| Compound | Space group | Case | Functional | Remark | Substitution energy E_sub [eV] |
|---|---|---|---|---|---|
| P2-type sodium cobalt oxide | - | substitutional Mn impurity at the Co site, sublattice concentration 1/8 | DFT (PBE) | - | -1.22 |
| zinc-blende indium antimonide | - | substitutional Se impurity at the Sb site, sublattice concentration 1/16 | r2SCAN+rVV10 | doubtful | -0.08 |
| rhombohedral Bi1 In3 O6 | R3, no. 146 | substitutional Ge impurity at the In site (site 1 of 3), sublattice concentration 1/9 | DFT (PBEsol) | - | 1.10 |
| triclinic As3 Sb1 Se3 Te3 | P1, no. 1 | substitutional Hf impurity at the As site (next to 3 Se and 3 Te), sublattice concentration 1/9 | DFT-LDA | doubtful: it includes the strain energy of another functional's geometry | -2.44 |